First-principles data

BaPdTe (space group I41md), N on Te's site, in the growth that favours it most
functional: r²SCAN+rVV10 with HSE06 band edges
formation energy for EF in the middle of the band gap: 2.77 eV

CoPd2Pt2 (space group I4/mmm), (103) surface, ending in half a plane of Co over Pt
functional: r²SCAN
local moment on the cobalt atoms nearest the surface: 2.26 Bohr magnetons
local moment on the platinum atoms nearest the surface: 0.36 Bohr magnetons

Ba3B6O11F2 (space group P21), (10-1) surface, ending in O over Ba, O and B, from the bulk band edges
functional: HSE06
ionisation energy: 6.48 eV

YScCu (space group Pnma), (101) surface, YCu termination above Y
functional: r²SCAN
half the trace of the surface stress tensor (tensile positive): 1.3 N/m